Computed values

compound & symmetry & case & functional & remark & result \\
\hline
Cd$_2$MgS$_2$Se & Imm2, #44 & (100) surface plane, t$_{film}$ = 10.4 Å & HISS & - & ionization potential 6.98 eV \\
CuPt$_3$ & P4/mmm, #123 & (110) surface plane, t$_{film}$ = 7.7 Å & GGA-PBEsol & - & surface formation energy 2.18 J m⁻² \\
Ni2In-type CoGeMn & - & Au on the Co site ($\mathrm{Au_{Co}}$), site fraction 1/12 & GGA-PBEsol & doubtful & total spin magnetic moment of the cell 34.52 Bohr magnetons \\
Cu$_9$LaSr$_2$ & C2/m, #12 & Li on the Cu site ($\mathrm{Li_{Cu}}$) (site 3 of 3), site fraction 1/27 & PET-OMAD-S (machine-learned potential) & - & substitutional energy 0.01 eV \\
Mg$_4$Sn$_3$ & Immm, #71 & (100) surface plane, t$_{film}$ = 6.5 Å & MACE-MPA-0 (machine-learned potential) & - & surface formation energy 0.50 J m⁻² \\
CuMoPt$_2$ & P4/mmm, #123 & Nb on the Mo site ($\mathrm{Nb_{Mo}}$), site fraction 1/8 & HSE & - & electronic density of states near the Fermi level (within about 0.4 eV) 0.439 states/eV per atom \\
GeSiO4 & Pc & neutral Si-on-Ge antisite, 24-atom cell, from the pure elements & r²SCAN & doubtful & defect formation energy -3.83 eV \\
HfAu5Zn4 & P4/mmm & - & HSE & doubtful: it includes the strain energy of another functional's geometry & formation energy -0.30 eV per atom \\
MgZr2Au3 & - & (101) film, about 12 Å thick ({301} on the underlying tetragonal axes), with Hg for the outermost Au & optPBE-vdW & - & computed band gap 0.00 eV \\
GeSi$_2$Y$_6$Zn$_3$ & C2/m, #12 & - & GGA-PBEsol & - & cell volume per atom 21.2 Å³/atom \\
F$_6$SrZn$_2$ & C2/m, #12 & neutral Cu interstitial ($\mathrm{Cu_{i}}$), 36-atom supercell, referenced to the pure elements & MACE-MPA-0 (machine-learned potential) & doubtful & defect formation energy 2.40 eV \\
AlTi$_5$Zn$_4$ & P4/mmm, #123 & - & GGA-PBEsol & - & min. optical phonon freq. at Γ (imag. as negative) 71.79 cm-1 \\